First-principles data

Compound	Space group	Case	Method	Density of states within about 0.4 eV of the Fermi energy [states/eV per atom]
Mg$_2$RhAu	P4/mmm, no. 123	Au-site Zn (Zn$_\text{Au}$), 1 in every 8 substituted	r2SCAN+SOC	0.291